DFT (PBEsol) run on orthorhombic Y2IrSi [Amm2, #38], +1% uniaxial strain along [001] finished: density of states within about 0.2 eV of the Fermi energy = 0.686 states/eV per atom, mean magnitude of the group velocity on the Fermi surface = 3.050 10⁵ m/s, strain energy per atom = 0.461 meV per atom, uniaxial stress (tension positive) = 0.763 GPa
AM05 run on Hf4AlPC2 [P-6m2] finished: density of states within about 0.2 eV of the Fermi energy = 0.406 states/eV per atom